DFT results

1. P at the Σ9 (221)[1-10] symmetric tilt grain boundary in bcc Mo, substituting for Mo, 1.12 solute atoms per nm²: r2SCAN meta-GGA minimum P-Mo internuclear distance 2.35 Å, Bader-analysis charge state of the phosphorus solute (negative = electrons gained) -1.14 e, normal expansion relative to the clean grain boundary -0.06 Å